{"compound": "Ag5Mg3F12", "space_group": "P-62m", "method": "r²SCAN", "remark": "may be too low, without LO-TO splitting", "ω_max [cm⁻¹]": 464}
{"compound": "triclinic BaYCo2O5", "space_group": "P1", "method": "r2SCAN+U", "ω_max [cm⁻¹]": 701, "ω_LO,max at Γ [cm⁻¹]": 697, "DOS-weighted average phonon frequency ω_av [cm⁻¹]": 288, "Debye characteristic temperature from the first moment of the phonon spectrum [K]": 553, "width of the widest forbidden frequency range between phonon bands [cm⁻¹]": 18, "phonon zero-point energy E_ZP [meV per atom]": 53.6}
{"compound": "triclinic Cs2Al2O(AsO4)2", "space_group": "P-1", "method": "r²SCAN", "ω_max [cm⁻¹]": 1078, "ω_LO,max at Γ [cm⁻¹]": 1077, "DOS-weighted average phonon frequency ω_av [cm⁻¹]": 393, "Debye characteristic temperature from the first moment of the phonon spectrum [K]": 754, "width of the widest forbidden frequency range between phonon bands [cm⁻¹]": 178, "phonon zero-point energy E_ZP [meV per atom]": 73.1}
{"compound": "triclinic C8H8N2Na2O14U", "space_group": "P-1", "method": "r2SCAN+U", "ω_max [cm⁻¹]": 3769, "ω_LO,max at Γ [cm⁻¹]": 3769, "DOS-weighted average phonon frequency ω_av [cm⁻¹]": 836, "Debye characteristic temperature from the first moment of the phonon spectrum [K]": 1603, "width of the widest forbidden frequency range between phonon bands [cm⁻¹]": 1713, "phonon zero-point energy E_ZP [meV per atom]": 155.4}
{"compound": "cubic Zn3MnSe4", "space_group": "P-43m", "method": "r²SCAN", "ω_max [cm⁻¹]": 257, "ω_LO,max at Γ [cm⁻¹]": 257, "DOS-weighted average phonon frequency ω_av [cm⁻¹]": 147, "Debye characteristic temperature from the first moment of the phonon spectrum [K]": 281, "width of the widest forbidden frequency range between phonon bands [cm⁻¹]": 29, "phonon zero-point energy E_ZP [meV per atom]": 27.3}
{"compound": "monoclinic As2O3", "space_group": "P2_1", "experiment": "As2O3 (phase not stated): Debye temperature 140 K (measured at about half the Debye temperature)", "method": "r2SCAN+rVV10", "ω_max [cm⁻¹]": 839, "ω_LO,max at Γ [cm⁻¹]": 839, "DOS-weighted average phonon frequency ω_av [cm⁻¹]": 356, "Debye characteristic temperature from the first moment of the phonon spectrum [K]": 683, "width of the widest forbidden frequency range between phonon bands [cm⁻¹]": 94, "phonon zero-point energy E_ZP [meV per atom]": 66.2}
{"compound": "SrUO4", "space_group": "Pbcm", "method": "r²SCAN", "ω_max [cm⁻¹]": 836, "ω_LO,max at Γ [cm⁻¹]": 836, "DOS-weighted average phonon frequency ω_av [cm⁻¹]": 293, "Debye characteristic temperature from the first moment of the phonon spectrum [K]": 562, "width of the widest forbidden frequency range between phonon bands [cm⁻¹]": 70, "phonon zero-point energy E_ZP [meV per atom]": 54.4}
{"compound": "orthorhombic BaSrMgBi2", "space_group": "Cmc2_1", "method": "r2SCAN+rVV10", "ω_max [cm⁻¹]": 249, "ω_LO,max at Γ [cm⁻¹]": 239, "DOS-weighted average phonon frequency ω_av [cm⁻¹]": 104, "Debye characteristic temperature from the first moment of the phonon spectrum [K]": 199, "width of the widest forbidden frequency range between phonon bands [cm⁻¹]": 21, "phonon zero-point energy E_ZP [meV per atom]": 19.3}